Calculated properties

According to DFT-LDA, the (101) surface of tetragonal intermetallic Mg2Y3Sc [No. 123] (13.9 Å slab) has a near-Fermi-level density of states (DOS, window half-width ≈ 0.2 eV) of 1.607 states/eV per atom.
At the DFT (PBEsol) level, the (001) surface of orthorhombic scandium niobium boride (ScNbB3) [No. 63] (10.9 Å slab) shows a near-Fermi-level density of states (DOS, window half-width ≈ 0.2 eV) of 0.413 states/eV per atom.
At the hybrid DFT (HSE06) level, the (010) surface of monoclinic Sc6Sb5Te [No. 12] (18.5 Å slab) shows a near-Fermi-level density of states (DOS, window half-width ≈ 0.2 eV) of 0.264 states/eV per atom.
At the DFT (PBEsol) level, the (110) surface of CsCl-type ThSe (10.2 Å slab) shows a near-Fermi-level density of states (DOS, window half-width ≈ 0.2 eV) of 1.330 states/eV per atom.
According to DFT (PBEsol), a film, in (001) orientation, of nickel tin arsenide (Ni5SnAs2) (roughly 11 angstroms thick, using the ordered phase's crystallographic axes, outermost arsenic atoms replaced by phosphorus) has a near-Fermi-level density of states (DOS, window half-width ≈ 0.2 eV) of 0.638 states/eV per atom.
According to r2SCAN+SOC, the (110) surface of tetragonal intermetallic TiPtAu [No. 107] (7.1 Å slab) has a near-Fermi-level density of states (DOS, window half-width ≈ 0.2 eV) of 0.662 states/eV per atom.
At the DFT-LDA level, the (110) surface of tetragonal intermetallic VNi2Zn [No. 123] (5.4 Å slab) shows a near-Fermi-level density of states (DOS, window half-width ≈ 0.2 eV) of 0.828 states/eV per atom.
According to hybrid DFT (HSE06), the (110) surface of orthorhombic intermetallic FeIrCo4 [No. 47] (4.1 Å slab) (remark: not the ground state) has a near-Fermi-level density of states (DOS, window half-width ≈ 0.2 eV) of 0.289 states/eV per atom, a spin polarization near the Fermi level of -39.74 % and a highest spin moment of any atom of 3.305 μB.